Simulation summary

We ran r2SCAN meta-GGA on a Ca-on-In substitution (CaIn) (10-fold site) in tetragonal InTe (substitution level 1/16) (remark: doubtful: the cell's symmetry or starting geometry may have kept it from a lower structure) and found that its average distance from the dopant site to its 10 nearest neighbors is 3.567 angstrom.